Computed values

Task: estimate the r²SCAN result for AlDyGe in Cmcm, orthorhombic.
Answer: E_f -0.73 eV atom⁻¹

Task: estimate the r2SCAN+rVV10, with HSE06's ε∞ result for BaF₄Fe in Cmc2₁, orthorhombic.
Answer: ε(0) 9.9